Simulation summary

Crystal & Space group & Case & Theory & Remark & Formation energy E_f [eV] \\
\hline
A15 Nb3Ga & - & neutral vacant Ga site (VGa), 32-atom host supercell, Nb-rich regime & PET-MAD-S 1.6 (machine-learned potential) & - & 2.73 \\
BaPbNb2O6 & P4/mmm & neutral Nb self-interstitial (Nb_i), 30-atom cell, chemical potentials of the pure elements & RPBE & doubtful: it includes the strain energy of another functional's geometry & 5.86 \\
Sr2RuNbO6 & I4/m & neutral Nb-on-Sr antisite (NbSr), 30-atom cell, chemical potentials of the pure elements & MS2 & doubtful: it includes the strain energy of another functional's geometry & 3.28 \\
α-quartz GeO2 & - & neutral vacant Ge site (VGe), 27-atom host supercell, Ge-rich regime & PET-OMat-S (machine-learned potential) & - & 11.71 \\
TaSiC2 & P6_3mc & neutral Si-on-C antisite (SiC) (next to 3 Si and 1 Ta), 32-atom cell, chemical potentials of the pure elements & revPBE & doubtful: it includes the strain energy of another functional's geometry & 2.34 \\
Li2MnV3O8 & R3 & neutral vacant Li site (Va_Li) (6-fold site), 28-atom cell, chemical potentials of the pure elements & DFT-PBE & - & 3.17 \\
Sb2SSeTe & R3m & neutral S-on-Sb antisite (SSb) (6-fold site), 35-atom cell, chemical potentials of the pure elements & PBE+D3 & doubtful: it includes the strain energy of another functional's geometry & 1.64 \\
CsPb2Br5 & I4/mcm & neutral Cs vacancy, 32-atom cell, from the pure elements & DFT (LDA) & - & 5.01 \\
HfZr3CN3 & Pmmm & neutral vacant Hf site (VHf), 32-atom cell, chemical potentials of the pure elements & DFT-PBEsol & - & 3.71 \\
SrSnP & P4/nmm & neutral vacant Sr site (VSr), 24-atom cell, chemical potentials of the pure elements & DFT (r2SCAN) & doubtful: it includes the strain energy of another functional's geometry & 4.60 \\
GeSb2SeTe3 & - & neutral Te-on-Se antisite (TeSe) in a sheet, 28-atom cell, chemical potentials of the pure elements & DFT-PBE & doubtful: it includes the strain energy of another functional's geometry & 0.24 \\
PbSi5C6 & P3m1 & neutral vacant C site (VC) (site 1 of 6), 36-atom cell, chemical potentials of the pure elements & DFT (r2SCAN) & doubtful: it includes the strain energy of another functional's geometry & -1.91 \\
BiSbSeTe2 & R3m & neutral Sb-on-Se antisite (SbSe), 35-atom cell, chemical potentials of the pure elements & vdW-DF-cx & doubtful: it includes the strain energy of another functional's geometry & 0.99 \\
half-Heusler TiPtGe & F-43m & neutral vacant Pt site (VPt), 24-atom cell, chemical potentials of the pure elements & PET-MAD-S 1.6 (machine-learned potential) & - & 3.50 \\
Ga2PAs & P2 & neutral Ga vacancy (site 4 of 4), 32-atom cell, from the pure elements & RPBE & doubtful: it includes the strain energy of another functional's geometry & 2.95 \\
TiTaAl4 & Amm2 & neutral vacant Al site (VAl) (site 1 of 4), 36-atom cell, chemical potentials of the pure elements & MACE-MPA-0 (machine-learned potential) & - & 1.49 \\
WC-type NbN & - & neutral vacant Nb site (VNb), 54-atom host supercell, Nb-rich regime & MACE-MPA-0 (machine-learned potential) & - & 2.38 \\
PbS & P63mc & neutral F interstitial, 36-atom cell, Pb-rich & rev-vdW-DF2 & doubtful & -2.33 \\
alpha-quartz SiO2 & - & neutral Li at an interstitial site (Li_i), 27-atom host supercell, Si-rich regime & rSCAN & doubtful: it includes the strain energy of another functional's geometry & 1.46 \\
MgZn2S3 & Cm & neutral vacant Zn site (VZn) (site 2 of 4), 36-atom cell, chemical potentials of the pure elements & r²SCAN+D3(BJ)-ATM & doubtful: it includes the strain energy of another functional's geometry & 4.88 \\
La2PbSnO6 & R-3 & neutral vacant La site (VLa), 30-atom cell, chemical potentials of the pure elements & MACE-MPA-0+D3(BJ) (machine-learned potential) & - & 8.75 \\
CuAu-I ordered InGaAs2 & P-4m2 & neutral As vacancy, under +1.5% of biaxial strain in the (001) plane, 32-atom cell, from the pure elements & DFT-PBE & - & 2.59 \\
ordered GaAs0.5Sb0.5 & R3m & neutral vacant Sb site (VSb) (site 1 of 2), 32-atom cell, chemical potentials of the pure elements & DFT-PBEsol & - & 2.31 \\
RhCo & R-3m & neutral Co-on-Rh antisite, 32-atom cell, Rh-rich & RPBE & doubtful: it includes the strain energy of another functional's geometry & -0.25 \\
ordered Si0.5Ge0.5 & C2/m & neutral H at an interstitial site (H_i), 36-atom host supercell, Si-rich regime & DFT-PBE & - & 1.42 \\
TiTaRu2 & P4/mmm & neutral Ti-on-Ta antisite, 32-atom cell, from the pure elements & DFT-PBEsol & - & -0.96 \\
A15 Nb3Os & Pm-3n & neutral Os-on-Nb antisite (OsNb), 32-atom host supercell, Nb-rich regime & SevenNet-0 (machine-learned potential) & - & 1.18 \\
GeSi4C4Sn & P3m1 & neutral vacant Si site (VSi) (site 3 of 4), 30-atom cell, chemical potentials of the pure elements & DFT (r2SCAN) & - & 4.05 \\
W3Ag & Pm-3m & neutral H at an interstitial site (H_i), 32-atom host supercell, W-rich regime & DFT-PBEsol & - & -0.13 \\
ordered Ba0.1Sr0.1Ca0.8 & P4/m & neutral H at an interstitial site (H_i), 30-atom cell, chemical potentials of the pure elements & DFT-PBEsol & - & -0.68 \\
Si4GeSn3 & P2 & neutral Si vacancy (site 2 of 3), 32-atom cell, from the pure elements & r²SCAN+SOC & doubtful: it includes the strain energy of another functional's geometry & 1.85 \\
In3GaP2As2 & Amm2 & neutral vacant As site (VAs) (next to 4 In), 32-atom cell, chemical potentials of the pure elements & DFT-PBE & doubtful: it includes the strain energy of another functional's geometry & 1.42 \\